DFT-LDA predicts that D022 titanium trialuminide (-2.4% uniaxial strain along [110], other dimensions held) has a frequency of the lowest Γ-point optical mode (negative values denote imaginary frequencies) of 208.4 1/cm. MACE-MPA-0 (machine-learned potential) gives BiVSe4 (Cmmm) a frequency of the lowest Γ-point optical mode (negative values denote imaginary frequencies) of -40.29 1/cm. DFT (PBE) gives CuPt-ordered GaAlAs2 (R3m) (-1.5% uniaxial strain along [0001]) a frequency of the lowest Γ-point optical mode (negative values denote imaginary frequencies) of 63.74 1/cm. MEAM (force field) gives cubic V₂Ni (Fm-3m, No. 225) (at 12 GPa) a frequency of the lowest Γ-point optical mode (negative values denote imaginary frequencies) of 242.9 1/cm. MS2 predicts that S (P3121) has a frequency of the lowest Γ-point optical mode (negative values denote imaginary frequencies) of 74.31 1/cm. DFT (PBE) predicts that ZrCoAs (F-43m) has a frequency of the lowest Γ-point optical mode (negative values denote imaginary frequencies) of 213.8 1/cm. Stillinger-Weber (force field) predicts that Hg4Zn2Se3Te3 (Pm) has a frequency of the lowest Γ-point optical mode (negative values denote imaginary frequencies) of 34.95 1/cm. DFT-LDA predicts that KLaO2 (R-3m) (+3.6% biaxial strain in the (10-10) plane, other dimensions held) has a frequency of the lowest Γ-point optical mode (negative values denote imaginary frequencies) of 70.11 1/cm.